According to HSE06 on r²SCAN+rVV10 geometries, carbon-doped polar orthorhombic Hf0.5Zr0.5O2 (space group Pca2_1), C on 1.56% of anion sites, compensating V_O on 1.56% of O sites (stress-free, one Hf16Zr16CO62 SQS, homogeneous ferroelectric reversal along the tetragonal-mediated path) (remark: not checked against measurements) has a ferroelectric switching barrier of 33.6 meV per formula unit.